w-ZnO:Ca with Ca at 8.33% of cation sites, (0001) film, +3% biaxial strain, one Zn44Ca4O48 SQS; DFT (r2SCAN) (remark: not checked against measurements); open-circuit longitudinal sound velocity along the c axis: 5.79 km s⁻¹
wurtzite AlN with Mg on 4.17% of the cation sites and Si on 4.17% of the cation sites, stress-free, one quasi-random Al44Mg2Si2N48 cell; DFT-PBEsol; open-circuit longitudinal sound velocity along the c axis: 10.77 km s⁻¹